{"formula": "ScRuCuZn", "sg": "Pmmm", "xc": "DFT-r2SCAN", "interband ε2 (0.5 eV)": 41, "interband ε2 (0.75 eV)": 46, "interband ε2 (1 eV)": 50, "interband ε2 (1.25 eV)": 40, "interband ε2 (1.5 eV)": 30, "interband ε2 (2 eV)": 29}
{"formula": "Hf6IrSe2", "sg": "P-62m", "xc": "DFT-r2SCAN", "interband ε2 (0.5 eV)": 52, "interband ε2 (0.75 eV)": 62, "interband ε2 (1 eV)": 42, "interband ε2 (1.25 eV)": 26, "interband ε2 (1.5 eV)": 33, "interband ε2 (2 eV)": 25}
{"formula": "SrCa2Mg3", "sg": "P4/mmm", "xc": "DFT-r2SCAN", "interband ε2 (0.5 eV)": 20, "interband ε2 (0.75 eV)": 8.5, "interband ε2 (1 eV)": 11, "interband ε2 (1.25 eV)": 10, "interband ε2 (1.5 eV)": 8.5, "interband ε2 (2 eV)": 10}
{"formula": "NbIn2", "sg": "P4/mmm", "xc": "DFT-r2SCAN", "interband ε2 (3 eV)": 22, "interband ε2 (5 eV)": 12}
{"formula": "RhPdSn", "sg": "Pnma", "xc": "DFT-r2SCAN", "interband ε2 (3 eV)": 10, "interband ε2 (5 eV)": 8.3}
{"formula": "Ca6In5Ga", "sg": "Cmmm", "xc": "DFT-r2SCAN", "interband ε2 (3 eV)": 8.4, "interband ε2 (5 eV)": 5.2}
{"formula": "Zr3CoNi", "sg": "C2/m", "xc": "DFT-r2SCAN", "interband ε2 (3 eV)": 16, "interband ε2 (5 eV)": 9.5}
{"formula": "Pd8PtGe2", "sg": "C2/m", "xc": "DFT-r2SCAN", "interband ε2 (0.5 eV)": 113, "interband ε2 (0.75 eV)": 65, "interband ε2 (1 eV)": 47, "interband ε2 (1.25 eV)": 34, "interband ε2 (1.5 eV)": 26, "interband ε2 (2 eV)": 18}
{"formula": "BaPdAuGaSn", "sg": "P4/nmm", "xc": "DFT-r2SCAN", "interband ε2 (0.5 eV)": 69, "interband ε2 (0.75 eV)": 40, "interband ε2 (1 eV)": 25, "interband ε2 (1.25 eV)": 25, "interband ε2 (1.5 eV)": 22, "interband ε2 (2 eV)": 12}
{"formula": "HfCu5Zn7", "sg": "Imm2", "xc": "DFT-r2SCAN", "interband ε2 (3 eV)": 11, "interband ε2 (5 eV)": 7.1}
{"formula": "La2Ir4AsP3", "sg": "P-4m2", "xc": "DFT-r2SCAN", "interband ε2 (3 eV)": 13, "interband ε2 (5 eV)": 9.8}
{"formula": "ScPdAgZn", "sg": "F-43m", "xc": "DFT-r2SCAN", "interband ε2 (0.5 eV)": 92, "interband ε2 (0.75 eV)": 49, "interband ε2 (1 eV)": 26, "interband ε2 (1.25 eV)": 10, "interband ε2 (1.5 eV)": 5.6, "interband ε2 (2 eV)": 2.8}
{"formula": "CaIr2Al2", "sg": "P4/mbm", "xc": "DFT-r2SCAN", "interband ε2 (0.5 eV)": 34, "interband ε2 (0.75 eV)": 29, "interband ε2 (1 eV)": 31, "interband ε2 (1.25 eV)": 22, "interband ε2 (1.5 eV)": 18, "interband ε2 (2 eV)": 18}
{"formula": "Mg4AgIn7", "sg": "C2/m", "xc": "DFT-r2SCAN", "interband ε2 (0.5 eV)": 187, "interband ε2 (0.75 eV)": 92, "interband ε2 (1 eV)": 63, "interband ε2 (1.25 eV)": 47, "interband ε2 (1.5 eV)": 36, "interband ε2 (2 eV)": 21}
{"formula": "TaPd12Zn3", "sg": "P4/mmm", "xc": "DFT-r2SCAN", "interband ε2 (3 eV)": 14, "interband ε2 (5 eV)": 5.7}
{"formula": "CoPt", "sg": "Pmma", "xc": "DFT-r2SCAN", "interband ε2 (3 eV)": 15, "interband ε2 (5 eV)": 6.8}
{"formula": "Ba2Ag4Zn3Al", "sg": "P-4m2", "xc": "DFT-r2SCAN", "interband ε2 (3 eV)": 4.2, "interband ε2 (5 eV)": 3.9}
{"formula": "LiTl", "sg": "Cmce", "xc": "DFT-r2SCAN", "interband ε2 (3 eV)": 7.2, "interband ε2 (5 eV)": 2.9}
{"formula": "Y5Ag", "sg": "P4/mmm", "xc": "DFT-r2SCAN", "interband ε2 (0.5 eV)": 36, "interband ε2 (0.75 eV)": 30, "interband ε2 (1 eV)": 26, "interband ε2 (1.25 eV)": 24, "interband ε2 (1.5 eV)": 20, "interband ε2 (2 eV)": 14}
{"formula": "Cu2SF", "sg": "Imma", "xc": "DFT-r2SCAN", "interband ε2 (0.5 eV)": 20, "interband ε2 (0.75 eV)": 14, "interband ε2 (1 eV)": 8.2, "interband ε2 (1.25 eV)": 7.3, "interband ε2 (1.5 eV)": 5.7, "interband ε2 (2 eV)": 3.8}
{"formula": "La6RuIr2Br3", "sg": "C2/m", "xc": "r2SCAN+rVV10", "interband ε2 (0.5 eV)": 23, "interband ε2 (0.75 eV)": 22, "interband ε2 (1 eV)": 11, "interband ε2 (1.25 eV)": 5.3, "interband ε2 (1.5 eV)": 5.6, "interband ε2 (2 eV)": 9.3}
{"formula": "Nb10Si7", "sg": "P-31m", "xc": "DFT-r2SCAN", "interband ε2 (3 eV)": 16, "interband ε2 (5 eV)": 12}
{"formula": "Sr2MgAg4Al3", "sg": "P-4m2", "xc": "DFT-r2SCAN", "interband ε2 (3 eV)": 4.0, "interband ε2 (5 eV)": 3.6}
{"formula": "GdPd3", "sg": "Pm-3m", "xc": "DFT-r2SCAN", "interband ε2 (3 eV)": 23, "interband ε2 (5 eV)": 11}
{"formula": "MoZn5Al8", "sg": "I-4m2", "xc": "DFT-r2SCAN", "interband ε2 (0.5 eV)": 72, "interband ε2 (0.75 eV)": 48, "interband ε2 (1 eV)": 47, "interband ε2 (1.25 eV)": 50, "interband ε2 (1.5 eV)": 40, "interband ε2 (2 eV)": 39}
{"formula": "BaMg4Au", "sg": "Pmma", "xc": "DFT-r2SCAN", "interband ε2 (0.5 eV)": 71, "interband ε2 (0.75 eV)": 43, "interband ε2 (1 eV)": 32, "interband ε2 (1.25 eV)": 26, "interband ε2 (1.5 eV)": 24, "interband ε2 (2 eV)": 15}
{"formula": "La4Ag3", "sg": "I4/mmm", "xc": "DFT-r2SCAN", "interband ε2 (3 eV)": 9.3, "interband ε2 (5 eV)": 4.2}
{"formula": "BaPd5Au7", "sg": "Imm2", "xc": "DFT-r2SCAN", "interband ε2 (0.5 eV)": 96, "interband ε2 (0.75 eV)": 50, "interband ε2 (1 eV)": 28, "interband ε2 (1.25 eV)": 22, "interband ε2 (1.5 eV)": 19, "interband ε2 (2 eV)": 14}
{"formula": "Ni2IrPd", "sg": "R-3m", "xc": "DFT-r2SCAN", "interband ε2 (3 eV)": 13, "interband ε2 (5 eV)": 5.4}
{"formula": "Ba2Ca2BiSbN", "sg": "I4mm", "xc": "r2SCAN+rVV10", "interband ε2 (3 eV)": 5.7, "interband ε2 (5 eV)": 11}
{"formula": "Mg3Ag2In", "sg": "P4/mmm", "xc": "DFT-r2SCAN", "interband ε2 (0.5 eV)": 44, "interband ε2 (0.75 eV)": 43, "interband ε2 (1 eV)": 63, "interband ε2 (1.25 eV)": 44, "interband ε2 (1.5 eV)": 27, "interband ε2 (2 eV)": 14}
{"formula": "In7Sn2", "sg": "P-31m", "xc": "DFT-r2SCAN", "interband ε2 (3 eV)": 5.4, "interband ε2 (5 eV)": 1.0}